First-principles data

amorphous SiO2 with 4.1 OH per nm², reaction O-H* + Hf(MeCp)2Me(OMe) → O-Hf(MeCp)2(OMe)* + CH4 (Hf(MeCp)2Me(OMe) = methoxo(methyl)bis(methylcyclopentadienyl)hafnium) at a full inhibitor layer of acetic acid (bound by AcOH + OH* → C2H3O2* + H2O; 3.4 per nm²), 1.45 nm² cell by r2SCAN+rVV10 (remark: one patch of a glass that a learned potential made; the slab has a lower form) -> atoms-in-molecules (AIM) charge of the reacting O atom at the transition state -1.54 e, atoms-in-molecules (AIM) charge of the reacting H atom at the transition state 0.49 e, atoms-in-molecules (AIM) charge of the reacting Hf atom at the transition state 2.36 e, atoms-in-molecules (AIM) charge of the reacting C atom at the transition state -0.47 e
NbNiP [Pnma], r2SCAN structure, axes b < a < c by r2SCAN+SOC + Boltzmann transport with a constant relaxation time (remark: the same calculation in r2SCAN missed its lab check on Hall coefficients for a constant mean free path; the mean Hall coefficient's sign depends on the scattering that is assumed) -> low-field ordinary Hall constant at 295 K for a field applied along the a direction (positive if hole-like) 4.15 ×10⁻¹⁰ m³/C, ordinary low-field Hall coefficient RH for B ∥ b at 295 K (negative for electrons) 8.96 ×10⁻¹⁰ m³/C, low-field ordinary RH (295 K, H ∥ c) -35.0 ×10⁻¹⁰ m³/C, ordinary Hall coefficient R0 in the weak-field limit at 295 K, averaged over directions (negative for electron-like carriers) -7.29 ×10⁻¹⁰ m³/C